Simulation summary

When a Si atom (bonded to 1 O at 1.61 Å, 1 Cl at 2.26 Å and 2 Si at 2.39 to 2.40 Å; bonded to the added Cl; 1.5 Å into the Si from the interface) at a regular Si-Si bond with added Cl (charge +1; 1.5 Å into the Si from the interface) in a stack of SiO2 on Si(001) (model 2) is calculated with PBEsol ΔSCF on HSE06 geometries (remark: atoms' shifts narrowly missed their lab check; one small model of the interface; the named bond stays whole, and another breaks; the frozen core made Si's shifts 12% too large in test molecules), the Si 2p BE shift vs. the same atom without the defect is 0.63 eV, the Si 2p chemical shift due to initial-state effects, relative to the same atom in the defect-free system is 0.89 eV and the screening part of the defect-induced Si 2p core-level shift (same atom, with vs. without the defect) is -0.26 eV.